Si3Ge5 (P-43m) by LDA → mixing energy relative to Ge and Si in the Fd-3m structure 17.75 meV/atom
ordered Si₀.₈₇₅Ge₀.₁₂₅ (No. 215) by TPSS (remark: doubtful: it includes the strain energy of another functional's geometry) → mixing energy relative to Ge and Si in the Fd-3m structure 11.26 meV/atom
Si5Ge3 (P-43m) by PBEsol (remark: doubtful: two programs disagree under PBEsol) → mixing energy relative to Ge and Si in the Fd-3m structure 13.12 meV/atom